Calculated properties

r2SCAN+rVV10 run on BiTeS2O (No. 129) finished: density of states within about 0.2 eV of the Fermi energy = 0.159 states/eV per atom